First-principles data

Q: What does r2SCAN+rVV10 give for K2GeSe2S (space group C2/m)?
A: The electron effective mass for density of states calculations is 1.0 m_e, the effective density of states at the conduction band edge at room temperature is 2.7e+19 cm^-3, the energy of the next conduction band above the lowest one is 0.75 eV, the hole effective mass m_h* is 2.2 m_e, the m_h* (DOS) is 4.6 m_e and the effective density of states in the valence band at room temperature is 2.5e+20 cm^-3.

Task: estimate the r2SCAN+rVV10 result for SiI3 (space group No. 148).
Answer: electron effective mass for density of states calculations 3.9 m_e, effective density of states at the conduction band edge at room temperature 1.9e+20 cm^-3, energy of the next conduction band above the lowest one 0.33 eV, hole effective mass m_h* 2.0 m_e, m_h* (DOS) 4.2 m_e and effective density of states in the valence band at room temperature 2.2e+20 cm^-3

Q: What does DFT (r2SCAN) give for Tm2CuB4O10 (space group No. 14)?
A: The electron effective mass for density of states calculations is 10 m_e, the effective density of states at the conduction band edge at room temperature is 7.9e+20 cm^-3, the spacing of the two lowest conduction bands in the spin channel of the CBM is 0.00 eV, the exchange splitting between the conduction band minima of the two spin channels is 3.65 eV, the hole effective mass m_h* is 38 m_e and the m_h* (DOS) is 14 m_e.

Task: estimate the r2SCAN+U result for KMnAlO4 (space group P2/m).
Answer: electron effective mass for density of states calculations 4.7 m_e, effective density of states at the conduction band edge at room temperature 2.6e+20 cm^-3, spacing of the two lowest conduction bands in the spin channel of the CBM 0.49 eV, hole effective mass m_h* 3.7 m_e, m_h* (DOS) 7.9 m_e and effective density of states in the valence band at room temperature 5.5e+20 cm^-3

Task: estimate the r2SCAN+rVV10 result for K2MnGeTe4 (space group I-42m).
Answer: electron effective mass for density of states calculations 0.38 m_e, effective density of states at the conduction band edge at room temperature 5.9e+18 cm^-3, spacing of the two lowest conduction bands in the spin channel of the CBM 0.84 eV, hole effective mass m_h* 1.4 m_e, m_h* (DOS) 3.8 m_e and effective density of states in the valence band at room temperature 1.9e+20 cm^-3

Q: What does DFT (r2SCAN) give for Rb3Tl3CdF8 (space group No. 166)?
A: The electron effective mass for density of states calculations is 0.53 m_e, the effective density of states at the conduction band edge at room temperature is 9.7e+18 cm^-3, the energy of the next conduction band above the lowest one is 0.21 eV, the hole effective mass m_h* is 14 m_e, the m_h* (DOS) is 15 m_e and the effective density of states in the valence band at room temperature is 1.5e+21 cm^-3.

Q: What does DFT (r2SCAN) give for Li5AsS4Br2 (space group No. 38)?
A: The electron effective mass for density of states calculations is 1.7 m_e, the effective density of states at the conduction band edge at room temperature is 5.3e+19 cm^-3, the energy of the next conduction band above the lowest one is 1.86 eV, the hole effective mass m_h* is 1.9 m_e, the m_h* (DOS) is 2.9 m_e and the effective density of states in the valence band at room temperature is 1.2e+20 cm^-3.

Q: What does r2SCAN+U give for CaW(PO4)2 (space group No. 12)?
A: The electron effective mass for density of states calculations is 23 m_e, the effective density of states at the conduction band edge at room temperature is 2.7e+21 cm^-3, the spacing of the two lowest conduction bands in the spin channel of the CBM is 0.98 eV, the hole effective mass m_h* is 7.6 m_e, the m_h* (DOS) is 6.2 m_e and the effective density of states in the valence band at room temperature is 3.9e+20 cm^-3.

Q: What does r2SCAN+U+rVV10 give for RbBiCo2Cl8 (space group No. 148)?
A: The electron effective mass for density of states calculations is 17 m_e, the effective density of states at the conduction band edge at room temperature is 1.8e+21 cm^-3, the spacing of the two lowest conduction bands in the spin channel of the CBM is 0.19 eV, the hole effective mass m_h* is 11 m_e, the m_h* (DOS) is 13 m_e and the effective density of states in the valence band at room temperature is 1.2e+21 cm^-3.

Q: What does DFT (r2SCAN) give for Ba2Pu3O8 (space group No. 12)?
A: The electron effective mass for density of states calculations is 15 m_e, the effective density of states at the conduction band edge at room temperature is 1.5e+21 cm^-3, the spacing of the two lowest conduction bands in the spin channel of the CBM is 0.03 eV, the exchange splitting between the conduction band minima of the two spin channels is 1.10 eV, the hole effective mass m_h* is 3.4 m_e and the m_h* (DOS) is 4.7 m_e.

Q: What does DFT (r2SCAN) give for K2RuOF4 (space group No. 55)?
A: The electron effective mass for density of states calculations is 8.2 m_e, the effective density of states at the conduction band edge at room temperature is 5.9e+20 cm^-3, the spacing of the two lowest conduction bands in the spin channel of the CBM is 0.00 eV, the m_h* (DOS) is 32 m_e, the effective density of states in the valence band at room temperature is 4.6e+21 cm^-3 and the spacing between the uppermost valence band and the next one of like spin is 0.00 eV.

Q: What does r2SCAN+rVV10 give for K3Pm3ZrS8 (space group No. 166)?
A: The electron effective mass for density of states calculations is 0.74 m_e, the effective density of states at the conduction band edge at room temperature is 1.6e+19 cm^-3, the energy of the next conduction band above the lowest one is 0.25 eV, the hole effective mass m_h* is 0.92 m_e, the m_h* (DOS) is 2.0 m_e and the effective density of states in the valence band at room temperature is 7.1e+19 cm^-3.